First-principles data

## Cs8K2Cu2O4TeS (I4/mmm)
GGA-PBEsol results
formation energy from the elements: -1.1 eV atom⁻¹